DFT results

K2Ni2CoF9 (Cmmm, No. 65)
functional: r2SCAN+U
maximum local magnetic moment: 3.11 Bohr magnetons
spontaneous magnetization: 0.00 T
FM stabilisation energy against the most favourable competing order: -114 meV per magnetic atom